Simulation summary

Calculations on Cs2MnF5 in P4/mmm (+1.5% biaxial strain in the (001) plane) with DFT (PBEsol) (remark: not the ground state; doubtful: the gap is so narrow that the bands may be crossed or inverted) yield a theoretical bandgap of 0.14 eV.

With DFT (PBEsol), we obtain for Y2AgCd in P4/mmm (+3.6% biaxial strain in the (001) plane, other dimensions held) a theoretical bandgap of 0.00 eV.

With HSE06+D3(BJ), we obtain for C₁₀H₁₂N₂O₈S₂ in P-1 a theoretical bandgap of 5.12 eV.

With PBEsol+DMFT, we obtain for the tungsten titanium iridium oxide WTi₂IrO₈ in Cmm2 ([001] axis strained uniaxially by -0.75%) a theoretical bandgap of 0.00 eV.

With HSE06 hybrid DFT, we obtain for Li4SnSiS6 in P1 (+3% uniaxial strain along [100]) a theoretical bandgap of 3.54 eV.

Calculations on the lanthanum tantalum niobium oxide La₂TaNbO₈ in C2 with HSE06 hybrid DFT yield a theoretical bandgap of 5.29 eV.

With B3LYP, we obtain for Cd₄Hg₂S₃Se₃ in P3m1 ((0001) biaxial strain, ε = +1.6%) a theoretical bandgap of 1.20 eV.

With PBEsol+SOC, we obtain for the Ca-Mg-Co-Ga compound CaMgCoGa₂ in P4/mmm a theoretical bandgap of 0.00 eV.

Calculations on BaSrNiSbO6 in F-43m (+2% biaxial strain in the (001) plane, other dimensions held) with DFT (PBEsol) yield a theoretical bandgap of 0.00 eV.

Calculations on PbMg₂Se₂Te in Cmc2₁ with WC yield a theoretical bandgap of 1.76 eV.

Calculations on CTe₂ in P4₂/mnm with LDA+SOC yield a theoretical bandgap of 0.90 eV.

With HSE06+D3(BJ), we obtain for C10H18Br2N4S2Sn in P-1 (remark: doubtful: the cell's symmetry or starting geometry may have kept it from a lower structure) a theoretical bandgap of 4.55 eV.